DFT results

When an H atom (neighbours In at 1.82 Å (which has 4 O), In at 2.10 Å (6 O); nearest O at 2.42 and 2.65 Å) at interstitial H (charge -1; as H on metal; nearest metals In at 1.8 Å, In at 2.1 Å, In at 2.7 Å, Zn at 3.1 Å and Zn at 3.4 Å) in a-InZnO (In:Zn = 2:1) is calculated with r²SCAN (remark: such values missed their lab check, which had only other elements; a learned potential made the glass; usually not the lowest form at this charge), the ²H quadrupolar coupling constant (C_Q) is 0.041 MHz and the asymmetry parameter η of the electric field gradient tensor is 0.64.